Simulation summary

molybdenum trioxide (MoO$_3$) (C2/c) by DFT (r2SCAN) -> magnetic moment 0.00 μB per atom
ordered PtSn$_{0.5}$Ge$_{0.5}$ (Pmmn) by DFT (r2SCAN) -> magnetic moment 0.00 μB per atom
MnP-type vanadium monosulfide by BEEF-vdW -> magnetic moment 0.00 μB per atom
HfPd$_4$PtAu$_4$ (Cmmm) by DFT (r2SCAN) -> magnetic moment 0.00 μB per atom
Ru$_{14}$B$_9$ (P6$_3$/mmc) by DFT (r2SCAN) -> magnetic moment 0.00 μB per atom
arsenopyrite-type RuSbTe (P21/c) by r2SCAN+rVV10 -> magnetic moment 0.00 μB per atom
HgF$_2$·H$_2$O (P2$_1$/c) by r2SCAN+rVV10 -> magnetic moment 0.00 μB per atom
Sc3ZrAlSi2Te (Cmcm) by r2SCAN+rVV10 -> magnetic moment 0.00 μB per atom